Compound & Case & Functional & Remark & Result \\
\hline
hydrogenated amorphous silicon carbonitride (SiCN:H) with 39% H (modelled as Si36N22C28H54) & reaction Si-H + H2S → Si-SH + H2 of one molecule with one Si-H bond, at one 1.49 Å bond picked as typical, with the attacked Si bonded to H at 1.49, N at 1.73, N at 1.78 and C at 1.95 Å, and the leaving H to 1 Si, with the molecule beside it, before it reacts & r2SCAN+rVV10 & the glass is a bond-switching model & Bader charge of the attacked Si 2.88 e; Bader charge of the leaving H -0.68 e; Bader charge of the molecule's S 0.06 e; Bader charge of the transferred H -0.02 e \\
organosilicate glass (SiCOH) with two methyl groups to three Si (modelled as Si27C18O45H54) & reaction Si-O + H2 → Si-H + H-O of one molecule with one Si-O bond, at one 1.61 Å bond picked as typical, with the attacked Si bonded to 4 O, and the leaving O to 2 Si at an angle of 145° to the bond, in the product & r2SCAN+rVV10 & the glass is a bond-switching model & Bader charge of the attacked Si 3.12 e; Bader charge of the leaving O -1.48 e; Bader charge of the molecule's attacking H -0.66 e; Bader charge of the transferred H 0.66 e \\
Si32C16O48H32 model of organosilicate glass (SiCOH) in which one bridge in four is CH2 & reaction Si-O + HF → Si-F + H-O of one molecule with one Si-O bond, at one 1.63 Å bond picked for a low transition state, with the attacked Si bonded to 3 O and 1 C, and the leaving O to 2 Si at an angle of 138° to the bond, before the molecule comes & r2SCAN+rVV10 & the glass is a bond-switching model & Bader charge of the attacked Si 3.14 e; Bader charge of the leaving O -1.64 e \\
fluorosilicate glass (SiOF) with 7% F (modelled as Si36F8O68) & reaction Si-F + HF → Si-F + HF of one molecule with one Si-F bond, at one 1.59 Å bond picked for a low product, with the attacked Si bonded to 1 F and 3 O, and the leaving F to 1 Si, with the molecule beside it, before it reacts & r2SCAN+rVV10 & the glass is a bond-switching model & Bader charge of the attacked Si 3.27 e; Bader charge of the leaving F -0.86 e; Bader charge of the molecule's F -0.80 e; Bader charge of the transferred H 0.78 e \\
a-SiC:H with 42 at.% H (modeled as Si40C44H60) & reaction Si-H + H2 → Si-H + H2 of one molecule with one Si-H bond, at one 1.48 Å bond picked as typical, with the attacked Si bonded to H at 1.48, C at 1.84, C at 1.88 and C at 1.95 Å, and the leaving H to 1 Si, before the molecule comes & r2SCAN+rVV10 & the glass is a bond-switching model & Bader charge of the attacked Si 2.71 e; Bader charge of the leaving H -0.67 e \\
SiOCN (amorphous, 11 at% H, model formula Si40O40N18C10H14) & reaction Si-N + H2 → Si-H + H-N of one molecule with one Si-N bond, at one 1.71 Å bond picked as typical, with the attacked Si bonded to 1 O and 3 N, and the leaving N to 3 Si at angles of 117° and 135° to the bond, at the transition state & r2SCAN+rVV10 & the glass is a bond-switching model; the attacked bond doesn't fully break; a higher saddle may lie on the way & Bader charge of the attacked Si 3.12 e; Bader charge of the leaving N -2.15 e; Bader charge of the molecule's attacking H -0.60 e; Bader charge of the transferred H 0.40 e \\
a-Si:H (10% H, H12Si108 cell) & reaction Si-Si + NH3 → Si-NH2 + H-Si of one molecule with one Si-Si bond, at one 2.36 Å bond picked as typical, with the attacked Si bonded to 4 Si, and the leaving Si to 4 Si at angles of 88°, 102° and 111° to the bond, with the molecule beside it, before it reacts & r2SCAN+rVV10 & a learned potential made the glass; other bonds change too & Bader charge of the attacked Si -0.14 e; Bader charge of the leaving Si 0.04 e; Bader charge of the molecule's N -1.42 e; Bader charge of the transferred H 0.42 e \\